{"compound": "low-density a-InGaZnO₄ (ρ = 5.24 g/cm³)", "system": "Ga atom (bonded to 4 O at 1.82 to 1.95 Å), pristine, quenched model 1", "method": "r²SCAN", "remark": "such values missed their lab check; a learned potential made the glass", "quadrupole coupling C_Q of ⁷¹Ga [MHz]": 22.8, "field-gradient asymmetry η": 0.22}